crystal	symmetry	theory	result
rhombohedral GdOsH6	R3m	r2SCAN meta-GGA	maximum zone-center phonon frequency without the nonanalytic correction 2020 cm⁻¹; minimum optical vibrational frequency -482 cm⁻¹
orthorhombic NH4In2I3	Cmm2	r2SCAN+rVV10	formation energy per atom -0.48 eV per atom
NaMg2CdIn2	P4/mmm	r2SCAN meta-GGA	D_calc 4.94 g cm⁻³; signed distance to the hull of all other phases (positive above) 21 meV atom⁻¹; atomization energy per atom 1.88 eV per atom; electronic DOS g(EF) 0.36 per eV per atom
tetragonal BaMg2PdPt	I4mm	DFT-LDA	D_calc 7.49 g cm⁻³; electronic DOS g(EF) 0.37 per eV per atom
AuCd-type NbPt	-	r2SCAN meta-GGA	square root of the Fermi-surface average of v_F² 4.93 10⁵ m/s
beta-ZrSi	Cmcm	r2SCAN meta-GGA	magnetic moment per atom 0.00 μ_B/atom
rhombohedral NaZn2InS4	R-3m	r2SCAN meta-GGA	V/N 20.4 Å³/atom
monoclinic Eu2CuCoO6	C2/m	r2SCAN+U	site magnetic moment (max.) 6.05 Bohr magnetons; saturation magnetization 1.47 T; abs(P(EF)) 88 %; energy of the lowest non-ferromagnetic order relative to the ferromagnetic state 8 meV per magnetic atom